tetragonal Na2MgTiSe4 (sodium magnesium titanium selenide) in I-4, 1 GPa | DFT (PBEsol) (remark: doubtful: it relaxed to a cell whose proportions differ from the given one's by over 8%) | mean atomic volume 26.8 Å³/atom
PtAgCu2 in Fm-3m | DFT (PBEsol) | formation enthalpy -0.04 eV/atom
tetragonal Fe-Co-Pt compound FeCoPt2 in P4/mmm | HSE06 hybrid DFT | net magnetic moment μ 1.62 μ_B/atom
tetragonal Ti-Mo-Al compound Ti2MoAl5 in I4/mmm | PET-OMAD-S (machine-learned potential) | lowest q = 0 optical phonon frequency ν_opt (minus sign if imaginary) 153.5 cm-1
Mg2ZnP2 in P3m1 | PET-OMAD-S (machine-learned potential) | formation enthalpy -0.52 eV/atom
Ti2MoC in C2/m | DFT (PBEsol) | formation enthalpy -0.44 eV/atom
Na2H6GeO6 in R-3 | DFT (PBEsol) | static dielectric constant ε0 8.5
Sc2InAl2GaN6 in Pm | SevenNet-l3i5 (machine-learned potential) | formation enthalpy -0.93 eV/atom